DFT results

According to r2SCAN+rVV10, the reaction Si-C + HBr → Si-Br + H-C of one molecule with one Si-C bond in amorphous Si36N22C28H54 (SiCN:H, [H] = 39 at.%) (at one 1.89 Å bond picked for a low transition state, with the attacked Si bonded to 1 H, 2 N and 1 C, and the leaving C to 1 H and 3 Si at angles of 99°, 112° and 124° to the bond, in the product) (remark: the glass is a bond-switching model) has a Si–C distance (attacked atom to leaving atom) of 3.18 Å, a distance from the molecule-derived Br to the attacked Si site of 2.31 Å, a r(Br_mol···H_transferred) of 2.40 Å and an internuclear distance r from the migrating H to the leaving-group C of 1.08 Å.
According to r2SCAN+rVV10, the reaction Si-CH3 + H2O → Si-OH + CH4 of one molecule with one Si-CH3 bond in porous OSG (SiCOH) network of composition Si27C18O45H54 with three Si atoms for every two methyl groups (one reaction site chosen for a low transition state (1.83 Å bond, attacked Si with 3 O and 1 C nearest neighbors, leaving C with 3 H and 1 Si at 110°, 110° and 112° to the bond), evaluated in the pre-reaction complex) (remark: the glass is a bond-switching model) has a Si–C distance (attacked atom to leaving atom) of 1.83 Å, a distance from the molecule-derived O to the attacked Si site of 4.61 Å, a r(O_mol···H_transferred) of 0.97 Å and an internuclear distance r from the migrating H to the leaving-group C of 4.53 Å.
According to r2SCAN+rVV10, the reaction Si-CH3 + NH3 → Si-NH2 + CH4 of one molecule with one Si-CH3 bond in hydrogenated amorphous SiC with 42 atomic percent hydrogen (simulated as Si40C44H60) (at one 1.89 Å bond picked as typical, with the attacked Si bonded to 4 C, and the leaving C to 3 H and 1 Si at angles of 111°, 111° and 112° to the bond, with the molecule beside it, before it reacts) (remark: the glass is a bond-switching model) has a Si–C distance (attacked atom to leaving atom) of 1.90 Å, a distance from the molecule-derived N to the attacked Si site of 3.64 Å, a r(N_mol···H_transferred) of 1.02 Å and an internuclear distance r from the migrating H to the leaving-group C of 2.83 Å.
At the r2SCAN+rVV10 level, the reaction Si-C + H2O → Si-OH + H-C of one molecule with one Si-C bond in H-containing amorphous SiOCN (11 at.% H, simulated as Si40O40N18C10H14) (at one 1.98 Å bond picked for a low transition state and for a low product, with the attacked Si bonded to 2 O, 1 N and 1 C, and the leaving C to 2 H and 2 Si at angles of 97°, 109° and 140° to the bond, with the molecule beside it, before it reacts) (remark: the glass is a bond-switching model) shows a Si–C distance (attacked atom to leaving atom) of 1.98 Å, a distance from the molecule-derived O to the attacked Si site of 4.44 Å, a r(O_mol···H_transferred) of 0.98 Å and an internuclear distance r from the migrating H to the leaving-group C of 4.70 Å.
At the r2SCAN+rVV10 level, the reaction Si-C + HF → Si-F + H-C of one molecule with one Si-C bond in non-crystalline silicon oxycarbide containing 9 atom % C but no H (simulation cell Si42C10O64) (at one 1.97 Å bond picked for a low transition state, with the attacked Si bonded to 2 O and 2 C, and the leaving C to 4 Si at angles of 84°, 104° and 129° to the bond, in the product) (remark: the glass is a bond-switching model) shows a Si–C distance (attacked atom to leaving atom) of 3.16 Å, a distance from the molecule-derived F to the attacked Si site of 1.63 Å, a r(F_mol···H_transferred) of 1.63 Å and an internuclear distance r from the migrating H to the leaving-group C of 1.09 Å.
According to r2SCAN+rVV10, the reaction Si-C + NH3 → Si-NH2 + H-C of one molecule with one Si-C bond in H-containing amorphous SiBCN (8 at.% H, simulated as Si28B24N54C8H10) (product geometry after breaking one typical 1.88 Å bond that joined the target Si (neighbors: 3 N, 1 C) to the leaving C (neighbors: 1 B, 3 Si, angles to this bond 77°, 99° and 115°)) (remark: the glass is a bond-switching model) has a Si–C distance (attacked atom to leaving atom) of 3.26 Å, a distance from the molecule-derived N to the attacked Si site of 1.70 Å, a r(N_mol···H_transferred) of 3.98 Å and an internuclear distance r from the migrating H to the leaving-group C of 1.10 Å.
According to r2SCAN+rVV10, the reaction Si-CH3 + H2O → Si-OH + CH4 of one molecule with one Si-CH3 bond in methyl-terminated OSG (SiCOH) with Me/Si = 1.0 (Si22C22O33H66 cell) (reactant complex at a single typical site: bond length 1.84 Å, Si under attack with 3 O and 1 C neighbors, departing C with 3 H and 1 Si neighbors at 109°, 112° and 112° to the bond) (remark: the glass is a bond-switching model) has a Si–C distance (attacked atom to leaving atom) of 1.84 Å, a distance from the molecule-derived O to the attacked Si site of 3.15 Å, a r(O_mol···H_transferred) of 0.97 Å and an internuclear distance r from the migrating H to the leaving-group C of 3.25 Å.
At the r2SCAN+rVV10 level, the reaction Si-C + HF → Si-F + H-C of one molecule with one Si-C bond in amorphous organosilica (SiCOH) with a quarter of its siloxane linkages replaced by Si-CH2-Si (represented by Si32C16O48H32) (final state, single site selected for low E_TS, initially d(Si–C) = 1.85 Å, attacked Si bonded to 2 O + 2 C, leaving C to 2 H + 2 Si at θ = 107°, 108°, 120° from this bond) (remark: the glass is a bond-switching model) shows a Si–C distance (attacked atom to leaving atom) of 3.56 Å, a distance from the molecule-derived F to the attacked Si site of 1.60 Å, a r(F_mol···H_transferred) of 2.51 Å and an internuclear distance r from the migrating H to the leaving-group C of 1.09 Å.